DFT results

[r2SCAN+U] Ca10CoCr9O40 (I-4m2): bulk modulus = 79 GPa
[DD-RSH-CAM with spin-orbit coupling] spinel CdIn2Se4 (Fd-3m): calculated band gap = 1.39 eV; vs experiment: CdIn2Se4 (phase not stated): band gap = 1.55 eV (298 K)
[r2SCAN meta-GGA] CrRh2 (P63/mmc): density = 10.58 g/cm³, energy above competing phases = 53 meV/atom, cohesive energy = 4.89 eV/atom, states at Fermi level = 0.79 per eV per atom
[r2SCAN meta-GGA] Ta20C16N4H (P1), NSP calculation: formation energy = -0.70 eV/atom
[r2SCAN meta-GGA] LiTaIrIn (F-43m): shear modulus = 83 GPa, Young's modulus = 214 GPa
[r2SCAN meta-GGA] YScWN4 (Pnma): calculated band gap = 2.34 eV
[r2SCAN meta-GGA] Sc6Nb3C8 (P1): volume = 13.0 Å³/atom
[r2SCAN meta-GGA] Pt6CuSi (Fm-3m): volume = 14.5 Å³/atom
[r2SCAN meta-GGA] Hf10Ga3Sn2C6 (P-6m2): shear modulus = 104 GPa, Young's modulus = 254 GPa
[r2SCAN+rVV10] Ga2Te3 (Cc), (010) surface: ionization energy = 5.09 eV
[r2SCAN meta-GGA] LaAg5In (Pnma): density = 9.00 g/cm³, energy above competing phases = 3 meV/atom, cohesive energy = 3.20 eV/atom, states at Fermi level = 0.50 per eV per atom
[r2SCAN meta-GGA] Ca15OsO16 (Im-3m): net magnetic moment = 0.00 μB/atom
[r2SCAN meta-GGA] Li47MoO23N (Pm): largest atomic moment = 2.02 μB, magnetisation = 0.00 T, lead of parallel spins over the best other order = -3 meV per magnetic atom
[r2SCAN+rVV10] Mg19OsS20 (R-3m): density = 3.10 g/cm³, energy above competing phases = 55 meV/atom, cohesive energy = 4.19 eV/atom
[r2SCAN meta-GGA] In17Mo2TcSbO36 (P1): bulk modulus = 160 GPa
[HSE06+D3] Cs2K5SbTe2 (I4/mmm): calculated least direct gap = 1.69 eV, calculated band gap with spin-orbit coupling = 1.53 eV, density = 3.46 g/cm³, energy above competing phases = 21 meV/atom